Simulation summary

Q: What does PBE give for Nb2S5 (C2)?
A: The density ρ is 3.050 g/cm^3, the average nearest-neighbour interatomic distance is 2.296 angstrom, the lattice parameter along the a axis is 10.35 angstrom, the unit-cell parameter b is 6.636 angstrom, the lattice constant c is 7.270 angstrom and the β angle of the conventional unit cell is 131.0 °.

Task: estimate the PBE result for MgTe (P6₄22).
Answer: density ρ 4.144 g/cm^3, average nearest-neighbour interatomic distance 2.844 angstrom, lattice parameter along the a axis 4.473 angstrom, lattice constant c 10.54 angstrom and average Mg-site bond length (4 nearest neighbors) 2.844 angstrom
When MgTe (wurtzite, P63mc) is measured, the density is 3.85 g/cm³.

Q: What does PBEsol give for MgSc2S4 (Fd-3m) (-3% biaxial strain in the (001) plane)?
A: The density ρ is 2.781 g/cm^3, the average nearest-neighbour interatomic distance is 2.454 angstrom, the shortest Mg–X distance (X in the first shell) is 2.420 angstrom, the distance from Mg to its farthest first-shell neighbor is 2.420 angstrom and the relative change in the (001) interplanar spacing is 3.821 %.

Task: estimate the PBE result for AlBN₂ (P-4m2).
Answer: density ρ 3.335 g/cm^3, average nearest-neighbour interatomic distance 1.702 angstrom, lattice parameter along the a axis 2.813 angstrom, lattice constant c 4.142 angstrom and average B-site bond length (4 nearest neighbors) 1.653 angstrom

Q: What does PBEsol give for Hg₂STe (P3m1)?
A: The density ρ is 7.787 g/cm^3, the average nearest-neighbour interatomic distance is 2.644 angstrom, the lattice parameter along the a axis is 4.385 angstrom, the lattice constant c is 14.36 angstrom and the average Hg-site bond length (4 nearest neighbors) is 2.694 angstrom.

Task: estimate the rev-vdW-DF2 result for Mo₂SeTe₃ (P3m1).
Answer: density ρ 7.524 g/cm^3, average nearest-neighbour interatomic distance 2.672 angstrom, lattice parameter along the a axis 3.476 angstrom, lattice constant c 13.79 angstrom and average Mo-site bond length (6 nearest neighbors) 2.685 angstrom

Q: What does r2SCAN give for W2B (Pbcn)?
A: The density ρ is 16.04 g/cm^3, the average nearest-neighbour interatomic distance is 2.144 angstrom, the lattice parameter along the a axis is 4.749 angstrom, the unit-cell parameter b is 6.148 angstrom, the lattice constant c is 5.369 angstrom and the average B-site bond length (6 nearest neighbors) is 2.161 angstrom.
In experiments on W2B (tetragonal, I4/mcm), the density is 17.09 g/cm³ (theoretical density).

Task: estimate the PBE result for Hf₃ZrS₈ (Immm).
Answer: density ρ 5.328 g/cm^3, average nearest-neighbour interatomic distance 2.514 angstrom, lattice parameter along the a axis 7.409 angstrom, unit-cell parameter b 8.617 angstrom, lattice constant c 8.622 angstrom and average S-site bond length (3 nearest neighbors) 2.547 angstrom

Task: estimate the PBE result for MgLaHg₂ (Fm-3m) (+1% [110] uniaxial strain).
Answer: density ρ 9.054 g/cm^3, average nearest-neighbour interatomic distance 3.210 angstrom, shortest La–X distance (X in the first shell) 3.223 angstrom, distance from La to its farthest first-shell neighbor 3.232 angstrom and strain averaged over the two transverse directions -0.331 %

Q: What does PBEsol give for LiCd₃ (Pm-3m)?
A: The density ρ is 7.398 g/cm^3, the average nearest-neighbour interatomic distance is 3.012 angstrom, the lattice parameter along the a axis is 4.259 angstrom and the average Li-site bond length (12 nearest neighbors) is 3.012 angstrom.

Q: What does PBEsol give for MnZn₄ (Im-3m) (+1% [001] uniaxial strain) (remark: not the ground state)?
A: The density ρ is 5.841 g/cm^3, the average nearest-neighbour interatomic distance is 2.445 angstrom, the shortest Zn–X distance (X in the first shell) is 2.445 angstrom, the distance from Zn to its farthest first-shell neighbor is 2.445 angstrom and the strain averaged over the two transverse directions is -0.500 %.

Task: estimate the PBEsol result for Pd2AgCu (Fm-3m).
Answer: density ρ 11.08 g/cm^3, average nearest-neighbour interatomic distance 2.654 angstrom, lattice parameter along the a axis 6.130 angstrom and average Pd-site bond length (8 nearest neighbors) 2.654 angstrom

Task: estimate the PBE result for IrAl₃ (C2/m).
Answer: density ρ 7.653 g/cm^3, average nearest-neighbour interatomic distance 2.622 angstrom, lattice parameter along the a axis 8.881 angstrom, unit-cell parameter b 2.932 angstrom, lattice constant c 4.601 angstrom and β angle of the conventional unit cell 98.39 °

Task: estimate the PBEsol result for FePtCo₆ (P4/mmm).
Answer: density ρ 11.24 g/cm^3, average nearest-neighbour interatomic distance 2.477 angstrom, lattice parameter along the a axis 3.548 angstrom, lattice constant c 7.094 angstrom and average Co-site bond length (12 nearest neighbors) 2.509 angstrom

Task: estimate the r2SCAN result for TaHfN (P31m).
Answer: density ρ 14.63 g/cm^3, average nearest-neighbour interatomic distance 2.191 angstrom, lattice parameter along the a axis 5.422 angstrom, lattice constant c 4.995 angstrom and average Hf-site bond length (3 nearest neighbors) 2.218 angstrom

Q: What does PBEsol give for Zr₄CN₃ (Pm-3m) (-2.4% (001) biaxial strain)?
A: The density ρ is 7.525 g/cm^3, the average nearest-neighbour interatomic distance is 2.236 angstrom, the shortest C–X distance (X in the first shell) is 2.236 angstrom, the distance from C to its farthest first-shell neighbor is 2.312 angstrom and the relative change in the (001) interplanar spacing is 0.928 %.